Cr3GaTe6 in P3m1, no. 156 was studied in r2SCAN+rVV10, where its μ0M equals 0.38 T and its spin polarization ratio at the Fermi level equals 73 %. Nb3VP6O24 in P1, no. 1 was studied in r2SCAN+U, where its μ0M equals 0.048 T. IrAuF6 in P-1, no. 2 was studied in r2SCAN+rVV10, where its μ0M equals 0.21 T. Within DFT-r2SCAN, Sn4La5 in Pnma, no. 62 is found to have a μ0M of 0.031 T and a spin polarization ratio at the Fermi level of -24 %.